Calculated properties

crystal	space group	case	method	result	experiment
stannite Cu2ZnSiTe4	I-42m	Se substituting for Si, 1 in 4	HSE06	calculated largest eigenvalue gap in the neighborhood of the Fermi level 0.586 eV; calculated energy of the lowest unoccupied state relative to the highest occupied state 0.586 eV	undoped Cu2ZnSiTe4 (tetragonal, I-42m): band gap 1.47 eV
Mg2Rh	Cmcm, No. 63	-	r2SCAN	density of states within about 0.2 eV of the Fermi energy 0.271 states/eV per atom	-